Calculated properties

Task: estimate the r2SCAN+rVV10 result for the reaction SiMe3(NEt2) → SiMe3* + NEt2* (SiMe3(NEt2) = (diethylamino)trimethylsilane) on amorphous HfO2 with 6.7×10¹⁴ OH/cm² (1.19 nm² periodic slab model) (remark: one patch of a glass that a learned potential made).
Answer: Bader charge on the reacting Hf atom in the transition state 2.73 e, Bader charge on the reacting O atom in the transition state -1.43 e, Bader charge on the reacting Si atom in the transition state 2.96 e and Bader charge on the reacting N atom in the transition state -1.23 e

Task: estimate the r2SCAN+rVV10 result for the reaction O-HfCl(OH)2* + H2O → O-Hf(OH)3* + HCl (co-reactant's ligand exchange; following O-H* + HfCl4 → O-HfCl3* + HCl and then O-HfCl3* + H2O → O-HfCl2(OH)* + HCl and then O-HfCl2(OH)* + H2O → O-HfCl(OH)2* + HCl; the grafted Hf is bonded to one O and one OH of the surface) on α-cristobalite SiO2(101) with 4.9 Q3 silanols (single Si-OH) per nm² (1.63 nm² simulation cell) (remark: the saddle may be that of another motion).
Answer: Bader charge on the reacting Hf atom in the transition state 2.72 e, Bader charge on the reacting Cl atom in the transition state -0.48 e, Bader charge on the reacting O atom in the transition state -1.25 e and Bader charge on the reacting H atom in the transition state 0.42 e